crystal	space group	method	remark	result
CuInZrSe3	P21/m	r2SCAN meta-GGA	-	lowest zone-centre optic mode frequency (negative when imaginary) 28.24 cm⁻¹
PbGe2Si7	R3m	AM05	doubtful: it includes the strain energy of another functional's geometry	heat of formation 0.16 eV/atom
SnGe$_{9}$	Cm	DFT (PBEsol)	-	bulk modulus K 64 GPa
BaMgC$_{4}$	Cmmm	HSE06+BSE	-	electron–hole binding energy of the lowest direct excitonic state 0.620 eV; E$_{X}$ (lowest bright state) 2.999 eV; index of refraction n at a wavelength of 589 nm accounting for electron-hole attraction 1.981
Ba$_{2}$CuAg$_{3}$O$_{4}$	C2/m	r2SCAN meta-GGA	-	effective mass of electrons 1.13 m_e
CaCdGe	P4/nmm	HSE06 hybrid DFT	without LO-TO splitting	highest phonon wavenumber at q = 0 (without LO–TO splitting) 186 cm⁻¹
WC-type MoP	-	vdW-DF-cx	-	density of states within about 0.2 eV of the Fermi energy 0.391 states/eV per atom; average v$_{F}$ 6.223 10⁵ m/s
Hf$_{4}$NbMo	Cmmm	DFT-LDA	doubtful: it includes the strain energy of another functional's geometry	Hf$_{5}$Mo–Nb$_{5}$Mo mixing energy (Cmmm endmembers as reference) 69.47 meV atom⁻¹